According to PBEsol, orthorhombic Ta$_3$Nb$_4$N$_7$ (Amm2, orthorhombic) has a ΔH$_f$ of -1.33 eV atom⁻¹.
At the PBEsol+DMFT level, chromium replacing silicon (site 1 of 2) in hexagonal Pt$_2$Si (diplatinum silicide) (P$\bar{6}$2m, hexagonal) (11.1% Cr doping) shows a largest long-lived d-shell local moment in the paramagnetic state of 3.047 μ_B and a highest instantaneous on-site magnetic moment of the d electrons of 3.388 μ_B.
At the r²SCAN+D3(BJ) level, monoclinic ZrTiPt$_2$Se$_6$Te$_2$ (Cm, monoclinic) shows a mean bond length at the Zr site for 6-fold coordination of 2.693 Å and a mean bond length at the Ti site for 6-fold coordination of 2.603 Å.
According to vdW-DF-cx, monoclinic Pd$_3$Te$_4$ (C2/m, monoclinic) has an electronic DOS in a window of about ±0.4 eV centered on the Fermi energy of 0.443 states/eV per atom.
At the r2SCAN level, tetragonal Hf$_2$ZrIr$_9$ (P4/mmm, tetragonal) shows a unit cell dimension a of 3.947 Å and a cell length c of 11.84 Å.
At the HSE06+D3 level, a 2D sheet of monoclinic ScBiSb$_2$Se$_6$ (Cm, monoclinic) (1-layer) shows an avg. NN distance r$_{NN}$ of 2.714 Å, a geometric thickness (center to center of the outermost atoms) of 6.783 Å, a unit cell dimension a of 3.974 Å and a cell length b of 7.059 Å.
According to r2SCAN, tungsten replacing niobium in trigonal Ti$_3$Ta$_4$NbC$_4$ (P3m1, trigonal) (1 out of 4) has a substitutional energy of 0.57 eV.
According to rMS-RPBEl, CuAl2-type Ta$_2$Ni has an electronic DOS in a window of about ±0.4 eV centered on the Fermi energy of 0.902 states/eV per atom.
According to LDA, the (010) surface of BaMgO2 (Pnma) (8.7 Å film) has an EA of 1.19 eV.
According to MS1, titanium replacing hafnium (3-fold site) in hexagonal Hf$_4$SeS (P$\bar{6}$m2, hexagonal) (1 out of 16) has a substitutional energy of 0.18 eV.
According to PBEsol, a (110)-oriented film of Y$_2$NiZn (thickness t ≈ 10 Å) has a unit cell dimension a of 4.833 Å, a cell length b of 6.892 Å, an avg. NN distance r$_{NN}$ of 2.750 Å and a geometric thickness (center to center of the outermost atoms) of 7.380 Å.
According to LDA, nitrogen replacing oxygen (site 1 of 2) in orthorhombic Ba$_2$SrO$_3$ (Fddd, orthorhombic) (1 out of 12) (remark: doubtful: it includes the strain energy of another functional's geometry) has a substitutional energy of 5.58 eV.